Computed values

| crystal | case | theory | remark | log10 of the backward rate constant in s⁻¹ (300 °C, per site at unit coverages) |
|---|---|---|---|---|
| reaction NH* → H* + N* on Al/Co-terminated CoAl(110) precovered with 14.3 Al per nm² | in-plane cell area 0.91 nm² | harmonic transition-state theory on rev-vdW-DF2 | this method missed its lab check on clean surfaces' barriers; the surface itself rearranges | -2.4 |
| TaCl₅(ads) → TaCl₄(ads) + Cl(ads) on Al₃Ta(110) (Al termination, I precoverage 4.3 nm⁻²) | in-plane cell area 1.4 nm² | harmonic transition-state theory on optB88-vdW//rev-vdW-DF2 | the same calculation in rev-vdW-DF2 missed its lab check on clean surfaces' barriers; the layer rearranges into a higher form than its reference, and a lower one may exist; an adsorbed state may be short-lived | 9.6 |
| SiH₂Cl₂(ads) → SiHCl₂(ads) + H(ads) on Mo₃Si(110) (Si termination, F precoverage 14.8 nm⁻²) | in-plane cell area 1.35 nm² | harmonic transition-state theory on RPBE//rev-vdW-DF2 | the surface itself rearranges; the layer rearranges into a higher form than its reference, and a lower one may exist; the layer rearranges into a lower form than its reference; the layer has a lower arrangement that the search missed; counts from the reactant's rearranged layer; may include a further rebuilding of the surface | 1.6 |
| reaction Si2H6* + F* → SiH3SiH2* + HF* on Si-terminated PtSi(011) (axes b < a < c) precovered with 5.1 F per nm² | in-plane cell area 1.58 nm² | harmonic transition-state theory on rev-vdW-DF2 | this method missed its lab check on clean surfaces' barriers; the surface itself rearranges; only an estimate, as no saddle converged | 2.0 |